Simulation summary

Task: estimate the PBEsol result for AlSb (space group Pmmn) (+1.6% biaxial strain in the (100) plane, other dimensions held).
Answer: lowest optical phonon at the zone centre (negative if imaginary) 23.59 cm⁻¹